According to r2SCAN+SOC, a neutral Al-on-Ti antisite in Ti2MoAl (space group P4/mmm) (32-atom cell) has a mean density of states in a window of roughly ±0.4 eV centred on EF of 0.671 states/eV per atom.
At the revTPSS level, TaRu3 (space group Pm-3m) shows a mean density of states in a window of roughly ±0.4 eV centred on EF of 1.111 states/eV per atom.
According to PBEsol+D3(BJ), AuF2 (space group Cmce) has a mean density of states in a window of roughly ±0.4 eV centred on EF of 0.404 states/eV per atom.
According to BEEF-vdW, CaAuPb2 (space group P4/nmm) has a mean density of states in a window of roughly ±0.4 eV centred on EF of 0.483 states/eV per atom.
According to optB88-vdW, Sb_Te (site 4 of 4) in HfZr3Se4Te4 (space group Cm) (25% Sb doping) has a mean density of states in a window of roughly ±0.4 eV centred on EF of 0.350 states/eV per atom.
At the MS0 level, Al_La^0 (next to 2 Al, 6 Ga and 4 La) in La3Ga3Al (space group P-1) (28 atoms per supercell) shows a mean density of states in a window of roughly ±0.4 eV centred on EF of 0.569 states/eV per atom.
According to r2SCAN, Ge substituting for Si (6-fold site) in Hf2Ni12Si7 (space group P-3) (1 in 14) has a mean density of states in a window of roughly ±0.4 eV centred on EF of 0.478 states/eV per atom.
At the r2SCAN+D3(BJ)-ATM level, a neutral Se vacancy (next to 4 Mo) in NaMo6Se8 (space group R-3) (30-atom cell) (remark: doubtful: the average over energy may be far from the value at the Fermi level itself, and can even change the other way) shows a mean density of states in a window of roughly ±0.4 eV centred on EF of 0.411 states/eV per atom.
According to r2SCAN, Cd_Sn in MgSc2Sn (space group P4/mmm) (1 of 8 replaced) has a mean density of states in a window of roughly ±0.4 eV centred on EF of 0.889 states/eV per atom.
At the r2SCAN+rVV10 level, Ta_W in WSnS4 (space group Cm) (1 of 6 replaced) shows a mean density of states in a window of roughly ±0.4 eV centred on EF of 0.306 states/eV per atom.
At the HSE12s level, YPt2Al3 (space group P-3m1) (remark: doubtful) shows a mean density of states in a window of roughly ±0.4 eV centred on EF of 0.314 states/eV per atom.
At the optB88-vdW level, Ga3Bi (space group P4mm) (remark: doubtful) shows a mean density of states in a window of roughly ±0.4 eV centred on EF of 0.482 states/eV per atom.